DFT results

r²SCAN predicts that an Y_i center in YAl3 in P6_3/mmc, hexagonal (remark: not checked against measurements) has an effective formation energy (stoichiometric crystal at 300 °C) of 5.36 eV.
r2SCAN + Boltzmann transport with a constant mean free path gives antiperovskite AlTi3N (relaxed using the r2SCAN functional) (remark: not checked against measurements; the lattice has imaginary phonons at 295 K in one or more functionals) a transverse orbital magnetoresistance Δρ/ρ (averaged over three axes, with field times mean free path at 100 T nm) of 2.3 %, a transverse orbital magnetoresistance Δρ/ρ (averaged over three axes, with field times mean free path at 1000 T nm) of 77 %, a longitudinal orbital magnetoresistance Δρ/ρ (averaged over three axes, with field times mean free path at 100 T nm) of 1.4 % and a longitudinal orbital magnetoresistance Δρ/ρ (averaged over three axes, with field times mean free path at 1000 T nm) of 24 %.